First-principles data

Within LDA, TiNb [P-3m1] (2 + 2 superlattice) is found to have a density of states within about 0.4 eV of the Fermi level of 1.426 states/eV per atom.
Within WC, Pt₃Pd₃Ta₂Mg₄ [P4/mmm] (1 + 1 superlattice) is found to have a density of states within about 0.4 eV of the Fermi level of 0.450 states/eV per atom.
Ga₂PdLaGe [Imm2] was studied in vdW-DF-C09 (remark: doubtful: it includes the strain energy of another functional's geometry), where its formation energy equals -0.74 eV per atom.
Lu₂La₂SiGeO [I4mm] (1 + 1 superlattice) was studied in SevenNet-l3i5 (machine-learned potential), where its elastic Debye temperature equals 246.7 K.
Within r²SCAN+D3(BJ), SnY [Cmcm] (remark: doubtful: it includes the strain energy of another functional's geometry) is found to have a formation energy of -0.91 eV per atom.
Within r2SCAN, NbZrC [P3̄m1] (4 + 4 superlattice) is found to have a volume of 15.6 Å³ per atom.
Bi₂PbSnO₄Cl₂ [Amm2] was studied in LDA, where its electron effective mass equals 0.29 electron masses.
Within r2SCAN, CoVSiGe [Pmm2] (1 + 1 superlattice) is found to have a mean distance from Si to its 4 nearest neighbours of 2.382 Å.
Within rev-vdW-DF2, PbSnO₂ [Pm] (3 + 3 superlattice) (remark: doubtful) is found to have an electron effective mass of 0.33 electron masses.
Within HSE06, AgCd₂Li₂ [P4/m] (1 + 1 superlattice) is found to have a calculated band gap of 0.00 eV.
RhNiTa₂ [P2/m] (2 + 2 superlattice) was studied in MACE-MPA-0 (machine-learned potential), where its volume equals 15.2 Å³ per atom.
RhIrGe₂ [Pmc2₁] (1 + 1 superlattice) was studied in PET-MAD-S 1.6 (machine-learned potential), where its shear modulus (Hill average) equals 71.12 GPa, its Young's modulus (Hill average) equals 184.4 GPa, its highest zone-centre vibration of the computed cell equals 261.5 cm⁻¹, its Poisson's ratio (Hill average) equals 0.296, its longitudinal speed of sound in a polycrystal equals 4.566 km/s and its transverse speed of sound in a polycrystal equals 2.456 km/s.
Within AM05, Zr2FeZn [P4/mmm] is found to have a magnetic moment of 0.10 μB per atom.
ordered Cs₀.₅K₀.₅BaSb [P3̄m1] (1 + 1 superlattice) was studied in LMBJ, where its electron effective mass equals 0.43 electron masses.
Within r2SCAN, Li2TaNbO4 [P-6m2] (3 + 3 superlattice) is found to have a density of 7.688 g/cm³, a mean distance to the nearest neighbour of 2.114 Å, a lattice constant a of 2.898 Å, a lattice constant c of 31.33 Å, a mean distance from Nb to its 6 nearest neighbours of 2.135 Å and a mean distance from Ta to its 6 nearest neighbours of 2.141 Å.
PdPt2NiSiGe [P3m1] (4 + 4 superlattice) was studied in MACE-MPA-0 (machine-learned potential), where its volume equals 14.9 Å³ per atom.
SnHgSrBa [P4/mmm] (2 + 2 superlattice) was studied in PET-MAD-S 1.6 (machine-learned potential), where its formation energy equals -0.72 eV per atom.
Within r2SCAN, ordered Y₂Al₀.₅Ga₀.₅Sn₂ [Pmmm] (1 + 1 superlattice) is found to have a formation energy of -0.67 eV per atom.
Within LDA, B27 titanium monosilicide is found to have a density of states within about 0.4 eV of the Fermi level of 0.422 states/eV per atom.
Within HSE06, SmInSe2 [R-3m] is found to have a magnetic moment of 1.39 μB per atom.
InMg₂SrO [P4/mmm] was studied in r2SCAN, where its formation energy equals -1.09 eV per atom.
Ag₃Cu₂Sc [Imm2] was studied in r2SCAN, where its lattice constant a equals 4.998 Å, its lattice constant b equals 5.402 Å, its lattice constant c equals 7.215 Å, its density equals 8.450 g/cm³, its mean distance to the nearest neighbour equals 2.673 Å and its mean distance from Sc to its 16 nearest neighbours equals 3.065 Å.
BaSrNi2Zn2Ge4 [C222] was studied in HSE06, where its volume equals 19.5 Å³ per atom.
SiTe₂ (silicon ditelluride) [Pa3̄] was studied in HSE06, where its calculated band gap equals 0.00 eV.